First-principles data

15R-SiC (R3m) (+0.75% shear strain between [0001] and [11-20]) was studied in PBEsol, where its mean NN distance equals 1.884 Å, its shortest bond length from Si to its first coordination sphere equals 1.883 Å and its maximum first-shell Si–neighbour separation r<sub>max</sub> equals 1.895 Å.

A 2D form of Hf<sub>2</sub>Se<sub>6</sub>V (+2.4% biaxial strain in its plane) was studied in PBEsol, where its mean NN distance equals 2.585 Å, its thickness excluding van der Waals radii equals 3.158 Å, its shortest bond length from Hf to its first coordination sphere equals 2.629 Å and its maximum first-shell Hf–neighbour separation r<sub>max</sub> equals 2.694 Å.

monoclinic Al<sub>3</sub>As<sub>4</sub>Ga (P2/m) (+2% biaxial strain in the (100) plane, other dimensions held) was studied in PBE, where its mean NN distance equals 2.679 Å, its shortest bond length from As to its first coordination sphere equals 2.652 Å and its maximum first-shell As–neighbour separation r<sub>max</sub> equals 2.757 Å.

Within PBE, cubic Co<sub>3</sub>Mn (Pm-3m) (on the lattice of IrCo3) is found to have a mean NN distance of 2.564 Å and a mean bond length between the Mn site and its 12 nearest neighbours of 2.564 Å.

KAs4O6I (P6/mmm) (+1.5% biaxial strain in the (0001) plane, other dimensions held) was studied in PBE, where its mean NN distance equals 2.128 Å, its shortest bond length from As to its first coordination sphere equals 1.854 Å and its maximum first-shell As–neighbour separation r<sub>max</sub> equals 1.854 Å.

Cd4Te3Se (P-43m) (+3.6% shear strain between [001] and [110]) was studied in PBEsol, where its mean NN distance equals 2.716 Å, its shortest bond length from Cd to its first coordination sphere equals 2.667 Å and its maximum first-shell Cd–neighbour separation r<sub>max</sub> equals 2.813 Å.

beta-N<sub>4</sub>Si<sub>3</sub> (+1.5% shear strain between [11-20] and [1-100]) was studied in PBEsol, where its mean NN distance equals 1.736 Å, its shortest bond length from Si to its first coordination sphere equals 1.732 Å and its maximum first-shell Si–neighbour separation r<sub>max</sub> equals 1.744 Å.

Mo2ReS6 (Cm, #8) (biaxially strained by -4.5% in the (001) plane, cell otherwise fixed) was studied in PBE+D3(BJ), where its mean NN distance equals 2.375 Å, its shortest bond length from Mo to its first coordination sphere equals 2.378 Å and its maximum first-shell Mo–neighbour separation r<sub>max</sub> equals 2.387 Å.